Computed values

1. B + N system (two neutral atoms in free space), lowest-lying state found, central collision (b = 0), energy in the centre-of-mass frame: scalar-relativistic PBE0 (remark: not checked against measurements) distance of closest approach at 1000 eV 0.1888 Å, distance of closest approach at 3000 eV 0.0970 Å
2. Mn + Zr system (two neutral atoms in free space), lowest-lying state found, central collision (b = 0), energy in the centre-of-mass frame: scalar-relativistic ωB97M-V (remark: not checked against measurements) distance of closest approach at 1000 eV 0.586 Å, distance of closest approach at 3000 eV 0.4058 Å
3. Ne + Ta system (two neutral atoms in free space), lowest-lying state found, central collision (b = 0), energy in the centre-of-mass frame: scalar-relativistic PBE0 (remark: not checked against measurements; lacks spin-orbit coupling, which matters here) distance of closest approach at 1 eV 2.032 Å, distance of closest approach at 3 eV 1.747 Å, distance of closest approach at 10 eV 1.466 Å, distance of closest approach at 30 eV 1.215 Å, distance of closest approach at 100 eV 0.939 Å, distance of closest approach at 300 eV 0.715 Å
4. an isolated pair of neutral Li and Si atoms, lowest electronic state found, head-on collision, by centre-of-mass energy: scalar-relativistic r²SCAN (remark: not checked against measurements) distance of closest approach at 1 eV 1.614 Å, distance of closest approach at 3 eV 1.471 Å, distance of closest approach at 10 eV 1.145 Å, distance of closest approach at 30 eV 0.836 Å, distance of closest approach at 100 eV 0.581 Å, distance of closest approach at 300 eV 0.3859 Å
5. Re + Bi system (two neutral atoms in free space), lowest-lying state found, central collision (b = 0), energy in the centre-of-mass frame: scalar-relativistic CCSD(T) (remark: not checked against measurements) distance of closest approach at 300 eV 1.049 Å
6. an isolated pair of neutral F and Ne atoms, lowest electronic state found, head-on collision, by centre-of-mass energy: scalar-relativistic LDA (remark: not checked against measurements) distance of closest approach at 1000 eV 0.294 Å, distance of closest approach at 3000 eV 0.1658 Å
7. Kr + Rh system (two neutral atoms in free space), lowest-lying state found, central collision (b = 0), energy in the centre-of-mass frame: scalar-relativistic LDA (remark: not checked against measurements) distance of closest approach at 1 eV 1.939 Å, distance of closest approach at 3 eV 1.822 Å, distance of closest approach at 10 eV 1.617 Å, distance of closest approach at 30 eV 1.390 Å, distance of closest approach at 100 eV 1.129 Å, distance of closest approach at 300 eV 0.899 Å
8. Si + Tl system (two neutral atoms in free space), lowest-lying state found, central collision (b = 0), energy in the centre-of-mass frame: scalar-relativistic PBE0 (remark: not checked against measurements) distance of closest approach at 300 eV 0.831 Å, distance of closest approach at 1000 eV 0.587 Å, distance of closest approach at 3000 eV 0.4089 Å
9. N + Tc system (two neutral atoms in free space), lowest-lying state found, central collision (b = 0), energy in the centre-of-mass frame: scalar-relativistic PBE0 (remark: not checked against measurements) distance of closest approach at 1000 eV 0.4209 Å, distance of closest approach at 3000 eV 0.2736 Å
10. an isolated pair of neutral Rb and Y atoms, lowest electronic state found, head-on collision, by centre-of-mass energy: scalar-relativistic LDA (remark: not checked against measurements) distance of closest approach at 1000 eV 0.634 Å, distance of closest approach at 3000 eV 0.4544 Å
11. Ca + Cr system (two neutral atoms in free space), lowest-lying state found, central collision (b = 0), energy in the centre-of-mass frame: scalar-relativistic MP2 (remark: not checked against measurements; far from CCSD(T), as second order isn't enough) distance of closest approach at 3 eV 1.906 Å, distance of closest approach at 10 eV 1.441 Å
12. an isolated pair of neutral Te and Tl atoms, lowest electronic state found, head-on collision, by centre-of-mass energy: scalar-relativistic r²SCAN (remark: not checked against measurements) distance of closest approach at 300 eV 1.043 Å, distance of closest approach at 1000 eV 0.781 Å, distance of closest approach at 3000 eV 0.574 Å